Simulation summary

When In substituting for O (In_O) in IrO2 (P4_2/mnm, No. 136) is calculated with PBEsol on r2SCAN geometries (remark: not checked against measurements), the solution energy of In relative to bulk In and O2 is 6.29 eV.
We ran RPBE//rev-vdW-DF2 on the step in which adsorbed W(C2H5)Cl5 and adsorbed H react to give adsorbed WCl5 and adsorbed C2H6 on W(110) (remark: this method puts whole depositions too far uphill) and found that its reaction energy for separately adsorbed reactants and products is -2.49 eV.
When the gas-phase insertion reaction of GeH2 with SiH2I2 giving GeH3SiHI2 is calculated with transition-state theory with Eckart tunneling on PBE0-D3(BJ)//ωB97X-D3(BJ) (remark: the same calculation in ωB97M-V missed its lab check on rates; part of the path wasn't followed, so the barrier may be higher; overstated, as the saddle lies below the reactants; may be far slower at low pressure), the log10 k_HPL at 100 °C (k in cm³/molecule/s) is -9.6, the log10 k_HPL at 200 °C (k in cm³/molecule/s) is -9.9, the log10 k_HPL at 300 °C (k in cm³/molecule/s) is -10.4 and the log10 k_HPL at 400 °C (k in cm³/molecule/s) is -10.8.
We ran HSE06 on r2SCAN+rVV10 geometries on wurtzite-structure AlN containing 2.08 at.% lithium and 4.17 at.% titanium relative to total cations (zero external stress, single Al45Ti2LiN48 SQS cell, concerted ferroelectric switching via layered hexagonal geometry) (remark: not checked against measurements) and found that its switching barrier E_b is 175.1 meV per formula unit.
When Pca2₁ HfO2 with 6.25% La on cation sites and compensating vacancies on 1.56% of O sites, dopants filling adjacent cation planes perpendicular to the b axis in turn (0 GPa, relaxed Hf30La2O63 supercell, single domain, 1-axis on the long axis, 3-axis on the polarization vector as defined from cubic fluorite) is calculated with hybrid DFT (HSE06) (remark: not checked against measurements), the d33 piezoelectric coefficient is -2.3 pm/V, the d31 piezoelectric coefficient is -6.1 pm/V, the d32 piezoelectric coefficient is -1.3 pm/V, the d15 piezoelectric coefficient is -6.8 pm/V, the d24 piezoelectric coefficient is 4.7 pm/V and the d33,f (clamped film, along c) is -4.12 pm/V.
When an O atom (bonded to 1 In and 2 Ga at 1.85 to 2.17 Å) in amorphous In-Ga-O with In:Ga = 2:1 (defect-free, melt-quenched sample 6) is calculated with r2SCAN with semicore states (remark: such values missed their lab check; a learned potential made the glass), the ¹⁷O quadrupolar coupling constant C_Q is 5.85 MHz.
We ran PBEsol on HSE06 geometries on Al on Ge's site in alpha-quartz GeO2 (P3121) (charge 0, spin 1/2, about C1 symmetry, nucleus: Ge with 4 O at 1.71 to 1.75 Å, 3.48 Å from the atom with the most spin) (remark: HSE06, which gave the structure, may spread the hole too far) and found that its germanium-73 quadrupole coupling constant (QCC) is 14.7 MHz and its Voronoi atomic spin population ρ is -0.001 electrons.
When I on P's site in InAl3P4 (P-43m) (an ordered alloy) is calculated with DFT (r2SCAN), the nearest-neighbour distance d_NN of I (neighbour: Al), charge 0 is 2.75 Å and the magnitude of the I displacement from its lattice site for defect charge 0 is 0.18 Å.
When intact adsorbed Ru(EtCp)2 on Ru(0001) with 1 ML of H in fcc sites (surface coverage 0.99 nm⁻²) is calculated with r2SCAN on r2SCAN+rVV10 geometries, the work function Φ of the adsorbate/substrate system is 4.58 eV.
We ran r2SCAN+rVV10 on the reaction H2(g) + CH3* → H* + CH4(g) (exchange with a surface group; the molecule's H atom bonds to the surface group's C atom, and the rest of the molecule stays on the surface) at a surface Al atom on otherwise unpassivated AlSb(110) surface (next to an H-covered Sb atom, in-plane cell area 1.61 nm²) and found that its net Bader charge of the reacting C atom at the saddle point is -0.68 e.
We ran PBE0-D3(BJ) on r2SCAN+rVV10 geometries on the reaction Nb-O + H2S → Nb-SH + H-O of one molecule with one Nb-O bond in non-crystalline Nb2O5 (one representative site, d(Nb–O) = 2.01 Å, ∠Nb–O–Nb = 141°, attacked Nb bound to 5 O, leaving O to 2 Nb) (remark: the same calculation in r2SCAN+rVV10 missed its lab check on reaction energies; a learned potential made the glass; the search is unsure in glasses with a metal; the attacked bond doesn't fully break) and found that its E(product) − E(empty glass) − E(free molecule) is 0.76 eV.
When an O atom (bonded to 3 Ga; 3.26 Å from the defect) at interstitial H (charge +1; as a hydroxyl; nearest metals Ga at 2.4 Å, Zn at 2.5 Å, Ga at 3.0 Å, Ga at 3.1 Å and Ga at 3.2 Å) in amorphous Ga-Zn oxide (Ga:Zn = 5:1) is calculated with DFT (r2SCAN) (remark: such values missed their lab check; a learned potential made the glass), the ¹⁷O quadrupolar coupling constant C_Q is 5.22 MHz and the quadrupolar asymmetry is 0.78.
We ran DFT (r2SCAN) on Si on the Hf site neighboring H at an interstitial site (Si_Hf–H_i) in HfSiO4 (I4_1/amd, No. 141) (charge state -1) (remark: such values missed their lab check) and found that its initial-state chemical shift of the oxygen 1s binding energy for one atom 2.0 Å from the centre of the defect, referenced to the perfect lattice is 0.78 eV, its initial-state ΔE_B(O 1s), defective minus perfect crystal, for a single atom 2.1 Å from the defect centre (lower signed value of 2 site types there) is 0.82 eV, its initial-state ΔE_B(O 1s) w.r.t. perfect crystal (one atom at r = 2.1 Å from defect center, higher-valued of 2 site types at this r) is 0.93 eV, its initial-state chemical shift of the oxygen 1s binding energy for one atom 2.3 Å from the centre of the defect, referenced to the perfect lattice is -1.56 eV, its initial-state ΔE_B(O 1s), defective minus perfect crystal, for a single atom 2.4 Å from the defect centre (lower signed value of 2 site types there) is -1.66 eV and its initial-state ΔE_B(O 1s) w.r.t. perfect crystal (one atom at r = 2.4 Å from defect center, higher-valued of 2 site types at this r) is -0.86 eV.
When Si on Ga's site next to interstitial F in InGaZnO4 (P2/m) (with its cations ordered, net spin 2 μB at charge +2 and 1 μB at charge +1) is calculated with DD-r2SCAN + one-dimensional multiphonon theory with HSE06 coupling (remark: the same atoms are lower as another defect; the pair isn't bound at some charges; other routes probably dominate; such values missed their lab check badly, and real capture can be far faster), the σ_p(T = 300 K) for direct multiphonon capture of a hole at a defect of charge +1 is 3.5e-20 cm².
We ran ωB97M-V/SMD//B3LYP-D4 on the cleavage by aqueous HCl of the Nb–N bond in a NbO(OH)2-NHNbO(OH)2 cluster modeling the oxidized surface of niobium nitride (extra explicit H2O: 3, etchant: 1 mol/L, preassociated, pathway: metal binds incoming ligand first) (remark: this method missed its lab check; the metal has fewer neighbors than in many solids, so may react far more easily than its film; the metal may hold too few waters; ωB97M-V's barriers on metals are below measured ones; forms with a further bridge, which can be much lower, were left out) and found that its ΔE‡_elec(gas) contribution to ΔG‡ (25 °C) is 2.0 kJ mol⁻¹, its continuum solvation component of the Gibbs free energy barrier at 25 °C is 39.9 kJ mol⁻¹, its vibrational zero-point term in the activation Gibbs energy at T = 25 °C is -8.6 kJ mol⁻¹, its thermal enthalpy component of the free energy barrier at 25 °C is 0.0 kJ mol⁻¹ and its entropic contribution (−TΔS‡) to the Gibbs free energy of activation at 25 °C is -0.8 kJ mol⁻¹.
We ran rev-vdW-DF2 on SiI3 adsorbed on Si-terminated Mo5Si3(110) (remark: some starts fell apart, so it may be short-lived) and found that its q_ads (Bader) is -0.50 e, its change in work function due to adsorption of one adsorbate per 1.01 nm² is -0.25 eV and its largest harmonic frequency of the adsorbed species is 221 cm-1.